{"formula": "NiCu", "sg": "P-6m2", "case": "-3% biaxial strain in the (0001) plane", "xc": "PBEsol", "remark": "doubtful", "near-Fermi-level density of states (DOS, window half-width ≈ 0.2 eV) [states/eV per atom]": 1.163, "strain-induced change in total energy [meV atom⁻¹]": 28.56, "average in-plane normal stress (+ tensile, − compressive) [GPa]": -14.83}
{"formula": "AgScPt₃O₈", "sg": "R3m", "xc": "PBEsol", "formation enthalpy [eV atom⁻¹]": -1.06}
{"formula": "MgLa₂WO₆", "sg": "R-3", "case": "+3.6% biaxial strain in the (11-20) plane", "xc": "r²SCAN", "strain-induced change in total energy [meV atom⁻¹]": 22.64, "average in-plane normal stress (+ tensile, − compressive) [GPa]": 4.042}
{"formula": "HfSnSe₄", "sg": "Cmmm", "xc": "PBE", "near-Fermi-level density of states (DOS, window half-width ≈ 0.2 eV) [states/eV per atom]": 0.172}
{"formula": "Ta₃WSi₂", "sg": "C2", "case": "+3.6% shear strain between [001] and [010]", "xc": "PBE", "near-Fermi-level density of states (DOS, window half-width ≈ 0.4 eV) [states/eV per atom]": 0.631, "strain-induced change in total energy [meV atom⁻¹]": 7.428, "τ_shear [GPa]": 4.277}
{"formula": "FePtNi6", "sg": "Pmm2", "xc": "PET-OMat-S (machine-learned potential)", "Hill-averaged shear modulus G_H [GPa]": 75.94, "modulus of elasticity (Hill average) [GPa]": 201.0}
{"formula": "GeSi3O8", "sg": "P-4", "case": "+1.5% biaxial strain in the (001) plane, other dimensions held", "xc": "PBEsol", "strain-induced change in total energy [meV atom⁻¹]": 1.047, "average in-plane normal stress (+ tensile, − compressive) [GPa]": 0.754}
{"formula": "Sc2H3P3O9", "sg": "P63/m", "xc": "PBEsol", "m_e* [m0]": 1.88}